DFT results

- elemental ruthenium (P63/mmc), in shear on (10-11) along [-12-10], other stresses relaxed: r²SCAN shear modulus (at small strain) 201 GPa
- Al3Sc (Pm-3m), L12 structure, in shear on (110) along [1-10], other stresses relaxed: r²SCAN shear modulus (at small strain) 83 GPa
- gallium sesquioxide (R-3c), corundum-type structure, in shear on (0001) along [2-1-10], other stresses relaxed: r²SCAN shear modulus (at small strain) 86 GPa
- beryllium monoxide (P63mc), wurtzite structure, in shear on (0001) along [1-100], other stresses relaxed: r²SCAN shear modulus (at small strain) 147 GPa